Calculated properties

Calculations on an O atom (bonded to 1 In, 1 Ga and 1 Zn at 1.85 to 2.05 Å) in amorphous InGaZnO4 of low density (5.53 g/cm³) (defect-free, quenched sample 2) with r²SCAN (remark: such values missed their lab check; a learned potential made the glass) yield a C_Q(¹⁷O) of 4.60 MHz and an electric field gradient asymmetry parameter of 0.44.